Simulation summary

Within PET-MAD-S 1.6 (machine-learned potential), Ta2TiIr in Fm-3m, cubic is found to have a bulk modulus of 195 GPa. SrCuBi in I41md was studied in DFT (PBEsol), where its bulk modulus equals 48 GPa. GaAl2As2Sb in I-4m2, tetragonal was studied in DFT (PBEsol), where its bulk modulus equals 64 GPa. Within HSE06 hybrid DFT, ZrTi2Si2 in P4/mbm is found to have a bulk modulus of 149 GPa. Pb3Si5Ge8 in R3m, rhombohedral was studied in PET-OMAD-S (machine-learned potential), where its bulk modulus equals 57 GPa. Within DFT (PBEsol), Mo2BGa in P6_3/mmc, hexagonal is found to have a bulk modulus of 208 GPa. Within PET-OMat-S (machine-learned potential), PdRh3Co6 in Amm2, orthorhombic is found to have a bulk modulus of 180 GPa. Within MACE-MPA-0 (machine-learned potential), Ba4SeTe3 in Pmmm, orthorhombic is found to have a bulk modulus of 31 GPa. RuCuAl in P4/nmm, tetragonal was studied in SevenNet-0 (machine-learned potential), where its bulk modulus equals 182 GPa. Within DFT (PBEsol), CsCd2BO3BrCl in R3, rhombohedral is found to have a bulk modulus of 25 GPa. SbCrF6 in R-3, rhombohedral was studied in PET-OMat-S (machine-learned potential) (remark: doubtful: it relaxed to a cell whose proportions differ from the given one's by over 8%), where its bulk modulus equals 14 GPa. MgTaN2 in R-3m was studied in DFT (PBEsol), where its bulk modulus equals 231 GPa. TaW2MoAs4 in Pmm2, orthorhombic was studied in DFT (PBEsol), where its bulk modulus equals 206 GPa. Nb2RuCu in Cmmm was studied in DFT (PBEsol), where its bulk modulus equals 218 GPa. Within DFT (PBEsol), YMo2B6 in P6/mmm, hexagonal is found to have a bulk modulus of 262 GPa. Within r2SCAN meta-GGA, K2Bi2O5 in P1, triclinic is found to have a bulk modulus of 27 GPa.